DFT results

With r2SCAN+rVV10, we obtain for CaSnI4 in P21/m a largest principal effective mass of holes of 8.70 m₀, an energy separation between the highest and second-highest valence bands at the VBM k-point of 0.44 eV, a closest approach in energy of the next band to the lowest conduction band in the vicinity of the CBM of 0.05 eV, a closest approach in energy of the top valence band to the next lower band around the VBM of 0.04 eV, a lightest in-plane electron effective mass of 0.30 m₀ and a ratio of maximum to minimum in-plane electron effective mass of 17.7.
Calculations on cinnabar-type mercury selenide with r2SCAN+rVV10 yield a largest principal effective mass of holes of 3.41 m₀, an energy separation between the highest and second-highest valence bands at the VBM k-point of 0.16 eV, a closest approach in energy of the next band to the lowest conduction band in the vicinity of the CBM of 1.88 eV and a closest approach in energy of the top valence band to the next lower band around the VBM of 0.00 eV. As measured, HgSe (zinc blende, F-43m) has a hole mass of 0.78 m_e.
Calculations on demicheleite-(Cl) (bismuth sulfochloride) with r2SCAN+rVV10 yield a largest principal effective mass of holes of 1.79 m₀, an energy separation between the highest and second-highest valence bands at the VBM k-point of 0.59 eV, a closest approach in energy of the next band to the lowest conduction band in the vicinity of the CBM of 0.39 eV, a closest approach in energy of the top valence band to the next lower band around the VBM of 0.30 eV, an average effective mass of the heavier carrier of 0.94 m₀ and a contrast in directionality between electrons and holes of 12.5.
With r2SCAN+rVV10, we obtain for NiHfS2Br2 in No. 166 a largest principal effective mass of holes of 31.41 m₀, an energy separation between the highest and second-highest valence bands at the VBM k-point of 0.00 eV, a closest approach in energy of the next band to the lowest conduction band in the vicinity of the CBM of 0.51 eV and a closest approach in energy of the top valence band to the next lower band around the VBM of 0.00 eV.
Calculations on CsHgCl3 in I4/mmm with r2SCAN+rVV10 yield a largest principal effective mass of holes of 0.69 m₀, an energy separation between the highest and second-highest valence bands at the VBM k-point of 1.20 eV, a closest approach in energy of the next band to the lowest conduction band in the vicinity of the CBM of 4.27 eV, a closest approach in energy of the top valence band to the next lower band around the VBM of 0.87 eV, a maximum electron or hole effective mass over all directions of 0.73 m₀ and a maximum DOS mass m_d* of the two carrier types of 1.51 m₀.
With r2SCAN+rVV10, we obtain for double perovskite Cs2NaScCl6 in Fm-3m a largest principal effective mass of holes of 2.33 m₀, an energy separation between the highest and second-highest valence bands at the VBM k-point of 0.00 eV, a closest approach in energy of the next band to the lowest conduction band in the vicinity of the CBM of 0.00 eV, a closest approach in energy of the top valence band to the next lower band around the VBM of 0.00 eV, an energy separation between the CBM and the opposite-spin conduction band edge of 0.00 eV and an abs(E_v↑ − E_v↓) of 0.00 eV.
Calculations on LiZnSb in F-43m with r2SCAN yield a largest principal effective mass of holes of 0.26 m₀, an energy separation between the highest and second-highest valence bands at the VBM k-point of 0.00 eV, a closest approach in energy of the next band to the lowest conduction band in the vicinity of the CBM of 0.18 eV, a closest approach in energy of the top valence band to the next lower band around the VBM of 0.00 eV and an average effective mass of the heavier carrier of 0.29 m₀.
With r2SCAN, we obtain for Y2In4O9 in No. 165 a largest principal effective mass of holes of 12.23 m₀, an energy separation between the highest and second-highest valence bands at the VBM k-point of 0.05 eV, a closest approach in energy of the next band to the lowest conduction band in the vicinity of the CBM of 0.71 eV, a closest approach in energy of the top valence band to the next lower band around the VBM of 0.00 eV, an energy separation between the CBM and the opposite-spin conduction band edge of 0.00 eV and an abs(E_v↑ − E_v↓) of 0.00 eV.
Calculations on MgBeTe2 in I-42d with r2SCAN+rVV10 yield a largest principal effective mass of holes of 0.67 m₀, an energy separation between the highest and second-highest valence bands at the VBM k-point of 0.06 eV, a closest approach in energy of the next band to the lowest conduction band in the vicinity of the CBM of 0.78 eV and a closest approach in energy of the top valence band to the next lower band around the VBM of 0.00 eV.
Calculations on MgMnSeS in No. 129 with r2SCAN yield a largest principal effective mass of holes of 31.34 m₀, an energy separation between the highest and second-highest valence bands at the VBM k-point of 0.45 eV, a closest approach in energy of the next band to the lowest conduction band in the vicinity of the CBM of 0.17 eV and a closest approach in energy of the top valence band to the next lower band around the VBM of 0.21 eV.
Calculations on gamma-GaSe in R3m with r2SCAN yield a largest principal effective mass of holes of 2.35 m₀, a m*_DOS,h of 1.18 m₀, an energy separation between the highest and second-highest valence bands at the VBM k-point of 1.14 eV and a closest approach in energy of the top valence band to the next lower band around the VBM of 1.06 eV. When GaSe (phase not stated) is measured, the hole mass is 0.5 m_e (density-of-states, approximate value, p-type, Hall constant).
With r2SCAN+rVV10, we obtain for In2Te3Se2 in No. 36 a largest principal effective mass of holes of 4.10 m₀, an energy separation between the highest and second-highest valence bands at the VBM k-point of 0.59 eV, a closest approach in energy of the next band to the lowest conduction band in the vicinity of the CBM of 0.08 eV, a closest approach in energy of the top valence band to the next lower band around the VBM of 0.13 eV and an average in-plane hole effective mass of 0.37 m₀.
Calculations on KZn4P3 in No. 166 with r2SCAN yield a largest principal effective mass of holes of 3.00 m₀, an energy separation between the highest and second-highest valence bands at the VBM k-point of 0.00 eV, a closest approach in energy of the next band to the lowest conduction band in the vicinity of the CBM of 0.78 eV, a closest approach in energy of the top valence band to the next lower band around the VBM of 0.00 eV and an average effective mass of the heavier carrier of 0.51 m₀.
Calculations on Cd5Se4I2 in No. 6 with r2SCAN yield a largest principal effective mass of holes of 19.26 m₀, an energy separation between the highest and second-highest valence bands at the VBM k-point of 0.10 eV, a closest approach in energy of the next band to the lowest conduction band in the vicinity of the CBM of 1.30 eV and a closest approach in energy of the top valence band to the next lower band around the VBM of 0.03 eV.
With r2SCAN+rVV10, we obtain for ordered Sr0.5Ca0.5AgP in No. 164 a largest principal effective mass of holes of 0.835 m₀, an energy separation between the highest and second-highest valence bands at the VBM k-point of 0.00 eV and a limited electron DOS mass of 2.53 m₀.
Calculations on MgTiN2 in Pmmn with a calculation of effective masses (r2SCAN on HSE06's structure, without spin-orbit coupling) yield a largest principal effective mass of holes of 2.00 m₀, an energy separation between the highest and second-highest valence bands at the VBM k-point of 0.00 eV, a closest approach in energy of the next band to the lowest conduction band in the vicinity of the CBM of 0.36 eV and a closest approach in energy of the top valence band to the next lower band around the VBM of 0.00 eV.